First-principles data

| formula | space group | system | method | remark | VBM depth below vacuum [eV] |
|---|---|---|---|---|---|
| orthorhombic Bi2SSe2(100) surface | Pnma, #62 | 11.5 Å film | PBEsol | - | 5.34 |
| rhombohedral GaGeSe | R-3m, #166 | atomically thin sheet, 1 layer | rVV10 | - | 5.19 |
| Pb7S2Se2Te3 | P-1 | (100) surface, 8.9 Å film | HSE06 | - | 4.90 |
| rhombohedral SrLaAsS(11-20) surface | R3m, #160 | 4.3 Å film | SCAN | - | 3.94 |
| monoclinic Sc2Bi2Sb2Te9 | Cm, #8 | atomically thin sheet, 2 layers | r²SCAN+rVV10 | - | 5.15 |
| HgTl4S2 | P-1 | (100) surface, 7.8 Å film | vdW-DF-C09 | - | 4.33 |
| tetragonal Rb2TiCl4Br2(100) surface | I4/mmm, #139 | 10.7 Å film | r²SCAN+D3(BJ)-ATM | - | 7.00 |
| monoclinic CaBi2O4(010) surface | C2/m, #12 | 8.8 Å film | PBEsol | - | 4.85 |
| tetragonal Sc2MoO6(001) surface | P4_2/mnm, #136 | 13.9 Å film | r²SCAN | - | 4.58 |
| rhombohedral TlO3Cl(11-20) surface | R3m, #160 | 8.9 Å film | HSE06 | - | 7.27 |
| monoclinic digallium triselenide (Ga2Se3) | C2/m, #12 | atomically thin sheet, 1 layer | HSE06+D3(BJ) | - | 5.70 |
| sodium antimony disulfide (NaSbS2) | - | (001)-oriented film, about 11 Å thick, with Tl for the outermost Na | optB88-vdW | - | 4.23 |
| Sb2SSe2 | R-3m | sheet, 1 layer | HSEsol | - | 5.80 |
| scandium thiophosphate (ScPS4) | - | Pb(Sc) in a sheet, 1 in 6 | r²SCAN | - | 6.59 |
| K4MgCdSn2 | P-6m2 | (11-20) surface, 10.4 Å film | r²SCAN | - | 2.83 |
| CsSrSbBr6 | P312 | (11-20) surface, 15.2 Å film | LDA | doubtful: the cells may differ in a second way, such as a distortion that only some of them made, so their differences needn't come from the stated change | 6.54 |
| monoclinic ordered CdS0.25Se0.75(010) surface | C2/m, #12 | 3.9 Å film | r²SCAN+SOC | - | 5.49 |
| orthorhombic In3Al2P2As3(100) surface | Imm2, #44 | 6.2 Å film | HISS | - | 5.77 |
| rhombohedral SnZnSSe | R3m, #160 | atomically thin sheet, 1 layer | HSE06@PBE | doubtful | 6.11 |
| rhombohedral Cd2Zn2S3Se(11-20) surface | R3m, #160 | 4.0 Å film | r²SCAN | - | 6.21 |
| Sr2NiO3Cl | - | (100)-oriented film, about 8 Å thick, with V for the outermost Ni | r²SCAN | - | 3.88 |
| TiVO4 | - | (110)-oriented film, about 14 Å thick ({112} on the underlying tetragonal axes) | r²SCAN | - | 5.39 |
| tetragonal Pb4GeTe5(110) surface | I4, #79 | 14.2 Å film | HSE06 | - | 4.80 |
| ZnGeO3 | Pnma | (001) surface, 5.0 Å film | HSEsol | - | 7.64 |
| ordered Hg0.5Zn0.5S | - | (11-20)-oriented film, about 8 Å thick (on the ordered crystal's own axes), with Te for the outermost S | HSEsol | - | 6.02 |
| tetragonal ordered AlP0.8Sb0.2(100) surface | I-4, #82 | 4.4 Å film | r²SCAN | - | 5.25 |
| orthorhombic In2NAs(110) surface | Pmc2_1, #26 | 16.9 Å film | r²SCAN+SOC | - | 5.07 |
| monoclinic ordered PbS0.6Se0.4(110) surface | C2/m, #12 | 8.0 Å film | r²SCAN+SOC | - | 4.81 |
| monoclinic Cd2HgSeTe2(010) surface | Cm, #8 | 9.0 Å film | MS2 | - | 5.39 |
| monoclinic Ge3SiC(010) surface | Cm, #8 | 3.7 Å film | r²SCAN | - | 5.05 |
| orthorhombic silver indium diselenide (AgInSe2) | Pna2_1, #33 | (100) facet, 7.3 Å film | optB88-vdW | - | 5.86 |
| Cs2MnBr6 | - | (111)-oriented film, about 12 Å thick (on the ordered crystal's own axes) | r²SCAN | - | 6.18 |